DFT results

InPdCa2 [P4/mmm], (110) face, slab thickness = 9.9 Å; WC; average DOS within approximately ±0.2 eV of the Fermi level: 0.499 states/eV per atom
Co5Pd2 [C2/m], (100) surface, 8.4 Å film; GGA-PBEsol; average DOS within approximately ±0.2 eV of the Fermi level: 1.140 states/eV per atom; spin polarization near EF: -72.91 %; maximum site-projected spin moment: 1.942 μB
Sr3NiAg [C2/m], (010) surface, 8.2 Å film; r²SCAN (remark: doubtful: the cells may differ in a second way, such as a distortion that only some of them made, so their differences needn't come from the stated change); average DOS within approximately ±0.2 eV of the Fermi level: 0.716 states/eV per atom
HfTi2Te6 [P-31m], sheet, 2 layers; r2SCAN+SOC; average DOS within approximately ±0.2 eV of the Fermi level: 0.413 states/eV per atom
AlPtCa, slab cut parallel to the (100) plane, around 7 angstroms thick, outermost aluminum swapped out for silicon; HISS+SOC; average DOS within approximately ±0.2 eV of the Fermi level: 0.274 states/eV per atom
YRuSn2, (001) film, about 11 Å thick (on the ordered crystal's own axes); GGA-PBEsol; average DOS within approximately ±0.2 eV of the Fermi level: 0.582 states/eV per atom
Mo3W2V3 [Immm], (100) face, slab thickness = 7.7 Å; vdW-DF3-opt2; average DOS within approximately ±0.2 eV of the Fermi level: 0.920 states/eV per atom
Mo3TaTi2 [P3m1], (11-20) face, slab thickness = 6.8 Å; r2SCAN+SOC; average DOS within approximately ±0.2 eV of the Fermi level: 1.050 states/eV per atom
Al2IrV [Fm-3m], (110) face, slab thickness = 4.3 Å; DFT-LDA; average DOS within approximately ±0.2 eV of the Fermi level: 0.930 states/eV per atom; maximum site-projected spin moment: 0.000 μB; spin polarization near EF: 12.39 %
Y5GeTe4 [I4/m], (001) face, slab thickness = 6.0 Å; HSEsol; average DOS within approximately ±0.2 eV of the Fermi level: 0.431 states/eV per atom
RhCu3 [I4/mmm], (100) surface, 7.3 Å film; vdW-DF3-opt1; average DOS within approximately ±0.2 eV of the Fermi level: 0.853 states/eV per atom
Al2CoHf, slab cut parallel to the (001) plane, roughly 13 angstroms thick, using the ordered phase's crystallographic axes, outermost aluminum atoms replaced by tin; DFT-LDA; average DOS within approximately ±0.2 eV of the Fermi level: 0.723 states/eV per atom
TiMnSe4 [C2/m], sheet, 2 layers; vdW-DF2; average DOS within approximately ±0.2 eV of the Fermi level: 0.351 states/eV per atom; spin polarization near EF: -31.95 %; maximum site-projected spin moment: 2.705 μB
Al2Ga3Y [P-3m1], (11-20) face, slab thickness = 11.3 Å; GGA-PBEsol; average DOS within approximately ±0.2 eV of the Fermi level: 0.536 states/eV per atom
Pd2PtTe3Se3 [R3], two-dimensional (2D) nanosheet, 3 layers thick; r2SCAN+D3(BJ); average DOS within approximately ±0.2 eV of the Fermi level: 0.372 states/eV per atom
NiCo3 [R-3m], (11-20) face, slab thickness = 7.3 Å; r2SCAN+rVV10; average DOS within approximately ±0.2 eV of the Fermi level: 0.887 states/eV per atom; spin polarization near EF: -64.02 %; maximum site-projected spin moment: 2.081 μB
Ti4CoZn3 [P4/mmm], (110) surface, 4.3 Å film; r²SCAN; average DOS within approximately ±0.2 eV of the Fermi level: 0.711 states/eV per atom; spin polarization near EF: 15.03 %; maximum site-projected spin moment: 1.227 μB
Ni5AsTe2 [I4/mmm], two-dimensional (2D) nanosheet, 1L; HSE06+D3(BJ); average DOS within approximately ±0.2 eV of the Fermi level: 0.376 states/eV per atom
ZnAgSc4 [P4/mmm], (110) face, slab thickness = 4.6 Å; HSE; average DOS within approximately ±0.2 eV of the Fermi level: 0.722 states/eV per atom
cubic IrK2Br6, (111) face, slab thickness = 5.9 Å; r2SCAN+SOC; average DOS within approximately ±0.2 eV of the Fermi level: 0.574 states/eV per atom
orthorhombic PtSi; r²SCAN; average DOS within approximately ±0.2 eV of the Fermi level: 0.213 states/eV per atom
AlMo [Fd-3m], (001) face, slab thickness = 9.3 Å; r²SCAN (remark: doubtful); average DOS within approximately ±0.2 eV of the Fermi level: 0.448 states/eV per atom
Mg2Pd3Sn [P-3m1], (11-20) surface, 11.3 Å film; GGA-PBEsol; average DOS within approximately ±0.2 eV of the Fermi level: 0.416 states/eV per atom
GaPd8Te2 [P-1], (001) face, slab thickness = 12.7 Å; r2SCAN+SOC; average DOS within approximately ±0.2 eV of the Fermi level: 0.436 states/eV per atom
L12 Rh3Ti, (111) face, slab thickness = 6.6 Å; GGA-PBEsol; average DOS within approximately ±0.2 eV of the Fermi level: 1.250 states/eV per atom
InPd2Sr [P63/mmc]; r²SCAN; average DOS within approximately ±0.2 eV of the Fermi level: 0.459 states/eV per atom
Zr3In2Al [P4/mmm], (110) surface, 6.5 Å film; DFT-LDA; average DOS within approximately ±0.2 eV of the Fermi level: 1.120 states/eV per atom
MgZn2-type Mg2Ba, (10-10) face, slab thickness = 5.7 Å; r²SCAN; average DOS within approximately ±0.2 eV of the Fermi level: 0.949 states/eV per atom
Ga2Sr2BaSi2, slab cut parallel to the (010) plane, roughly 12 angstroms thick, using the ordered phase's crystallographic axes, outermost barium atoms replaced by sodium; HSE; average DOS within approximately ±0.2 eV of the Fermi level: 0.266 states/eV per atom
rutile VO2 [P42/mnm]; GGA-PBEsol; average DOS within approximately ±0.2 eV of the Fermi level: 0.502 states/eV per atom; spin polarization near EF: 83.20 %; maximum site-projected spin moment: 0.801 μB
MnFe2Ga [Immm]; DFT-LDA; average DOS within approximately ±0.2 eV of the Fermi level: 1.404 states/eV per atom; ⟨vF⟩: 1.650 10⁵ m/s; spin polarization near EF: 17.14 %; maximum site-projected spin moment: 1.631 μB
Zn7Ag5La [C2], (100) face, slab thickness = 9.1 Å; r²SCAN; average DOS within approximately ±0.2 eV of the Fermi level: 0.367 states/eV per atom